MnO8Sb2V (No. 65) / r²SCAN+U / number of 5p electrons per antimony atom in filled states: 1.0 / VBM-referenced center of mass of the occupied Sb 5p partial DOS: -6.41 eV / number of 2p electrons per oxygen atom in filled states: 5.1 / VBM-referenced center of mass of the occupied O 2p partial DOS: -4.25 eV
FeGa2Ge4La2 (No. 139) / r2SCAN / number of 5d electrons per lanthanum atom in filled states: 2.3 / band center ε_5d − E_F of occupied La states: -3.28 eV / number of 4f electrons per lanthanum atom in filled states: 0.2 / band center ε_4f − E_F of occupied La states: -1.56 eV / number of 3d electrons per iron atom in filled states: 6.7 / band center ε_3d − E_F of occupied Fe states: -2.90 eV
Cl7Pu2Rb (No. 65) / r²SCAN+U / number of 4p electrons per rubidium atom in filled states: 6.0 / VBM-referenced center of mass of the occupied Rb 4p partial DOS: -10.30 eV / number of 6d electrons per plutonium atom in filled states: 1.8 / number of 5f electrons per plutonium atom in filled states: 5.2 / VBM-referenced center of mass of the occupied Pu 5f partial DOS: -0.57 eV / number of 3p electrons per chlorine atom in filled states: 5.4
ScIr2Al (P4/mmm) / r2SCAN / number of 3d electrons per scandium atom in filled states: 1.9 / band center ε_3d − E_F of occupied Sc states: -3.43 eV / number of 5d electrons per iridium atom in filled states: 8.1 / band center ε_5d − E_F of occupied Ir states: -3.65 eV / number of 3p electrons per aluminum atom in filled states: 2.2 / band center ε_3p − E_F of occupied Al states: -5.02 eV
S5Sr6 (No. 12) / r²SCAN+rVV10 / number of 3p electrons per sulfur atom in filled states: 5.4 / VBM-referenced center of mass of the occupied S 3p partial DOS: -3.75 eV
Br8GeSn2Sr (No. 10) / r²SCAN+rVV10 / number of 4p electrons per bromine atom in filled states: 5.4 / VBM-referenced center of mass of the occupied Br 4p partial DOS: -2.77 eV
ClGd3S8Si2 (No. 15) / r2SCAN / number of 5d electrons per gadolinium atom in filled states: 1.7 / number of 4f electrons per gadolinium atom in filled states: 7.1 / VBM-referenced center of mass of the occupied Gd 4f partial DOS: -4.50 eV / number of 3p electrons per silicon atom in filled states: 2.2 / number of 3p electrons per sulfur atom in filled states: 4.7 / VBM-referenced center of mass of the occupied S 3p partial DOS: -2.17 eV
AlCa8Ga2 (No. 71) / r2SCAN / number of 4s electrons per gallium atom in filled states: 1.6 / band center ε_4s − E_F of occupied Ga states: -5.81 eV / number of 4p electrons per gallium atom in filled states: 3.8 / band center ε_4p − E_F of occupied Ga states: -1.21 eV / number of 3p electrons per aluminum atom in filled states: 3.8 / band center ε_3p − E_F of occupied Al states: -1.15 eV